First-principles data

Crystal; Symmetry; Theory; Result
monoclinic Li3Ni2MnO6; C2/m; DFT (r2SCAN); V/N 8.5 Å³ per atom
rhombohedral CsMo(CO3)2; R-3; DFT (r2SCAN); heat of formation -1.68 eV per atom